Computed values

Ni3AgCu2Sn2 (P-4m2), Au substituting for Ag, 1 in 4; DFT (r2SCAN); lattice constant a: 3.920 Å; lattice constant c: 7.273 Å; mean distance from the doped site to its 12 nearest neighbours: 2.765 Å; change in volume per atom: 0.073 %
SrPtGa6 (P4/mmm); AM05; density of states within about 0.4 eV of the Fermi level: 0.293 states/eV per atom
Zr4SnSe5Te5 (P3m1), neutral V(Se) (site 1 of 5), 45-atom supercell, referenced to the pure elements; rVV10; formation energy: 3.20 eV
(11-20) UBi2O6 surface (P-3m1), film 7.7 angstroms in thickness; hybrid DFT (HSE06); electron affinity: 2.99 eV
ordered Ba0.25Sr0.75LaNSe (P1); AM05 (remark: doubtful: it includes the strain energy of another functional's geometry); energy of mixing from BaLaNSe and SrLaNSe in the Pca21 structure: 10.24 meV/atom
(001) Cu2ZrSSeTe surface (C2/m), film 14.0 angstroms in thickness; DFT (r2SCAN); ionization potential: 4.33 eV
La4N2O3 (C2/m), (010) surface, 3.7 Å film; DFT (r2SCAN); surface energy: 0.86 J/m2
HfPtCuIn (F-43m); TM (remark: doubtful: it includes the strain energy of another functional's geometry); formation energy: -0.58 eV/atom